{"compound": "(202̄3) Ta₂OsC surface", "space_group": "P6₃/mmc", "method": "r2SCAN", "γ_surf [J m-2]": 2.65}
{"compound": "AlGeTe", "space_group": "R3̄m", "method": "r²SCAN+rVV10", "formation energy from the elements [eV/atom]": -0.33}
{"compound": "SrAuGaSe₃", "space_group": "C2/m", "method": "r2SCAN", "net magnetization [μB per atom]": 0.00}
{"compound": "Au₂MoO₄(CO₂)", "space_group": "P1̄", "method": "r²SCAN+rVV10", "net magnetization [μB per atom]": 0.00}
{"compound": "(022̄1) V₁₂Cu₃Ga₄AlN₄ surface", "space_group": "R3", "method": "r2SCAN", "γ_surf [J m-2]": 2.52}
{"compound": "AlOF", "space_group": "Pmn21", "method": "r2SCAN", "rigidity modulus [GPa]": 68, "Young modulus [GPa]": 178}
{"compound": "BaAlRhO₄", "space_group": "P4/nmm", "method": "r2SCAN", "net magnetization [μB per atom]": 0.00}
{"compound": "InAl(BO3)2", "space_group": "R-3", "method": "r2SCAN", "calculated direct band gap [eV]": 4.90}
{"compound": "β-MoB2", "space_group": "R-3m", "experiment": "MoB2 (hexagonal, P6/mmm): band gap = 0 eV (metallic, no gap)", "method": "r2SCAN", "calculated bandgap energy [eV]": 0.00}
{"compound": "Ca₂Bi₂(PO₄)₃Cl", "space_group": "P1", "method": "r²SCAN+rVV10", "density [g/cm³]": 4.95, "E_coh [eV/atom]": 5.25}
{"compound": "BaScCo₃", "space_group": "C2/m", "method": "r2SCAN", "mean atomic volume [A^3/atom]": 24.5}
{"compound": "Ga4As3P", "space_group": "I-42m", "method": "a fit to the RPA's screening (on r²SCAN's bands)", "range-separation parameter μ [Å⁻¹]": 1.21}
{"compound": "CoMoF₇", "space_group": "P1̄", "method": "HSE06+D3", "remark": "the magnetic order is undecided", "highest magnetic moment on any atom [Bohr magnetons]": 2.64, "μ0M [T]": 0.00, "lowest energy among non-FM spin configurations, referenced to FM [meV per magnetic atom]": -17}
{"compound": "LiGa₂SbSe₂", "space_group": "I4̄m2", "system": "light: sun, lifetime: 1, gap: HSE06, bands: semilocal, shift: 0.8", "method": "HSE06, with r²SCAN's spin-orbit correction and a shift set by hand", "remark": "with an input set by hand", "calculated bandgap of the PV cell absorber [eV]": 1.53}
{"compound": "Ni₃InIO₈", "space_group": "R3̄m", "method": "r²SCAN+U", "mean atomic volume [A^3/atom]": 14.1}
{"compound": "BaZnSbTe4", "space_group": "Pccm", "method": "r2SCAN", "mean atomic volume [A^3/atom]": 38.7}